Simulation summary

| Formula | Space group | Method | Calculated least direct gap [eV] | Density [g/cm³] | Energy above competing phases [meV/atom] |
|---|---|---|---|---|---|
| TiSi$_2$O$_6$ | C2 | DFT-HSE06 | 6.19 | 2.47 | 36 |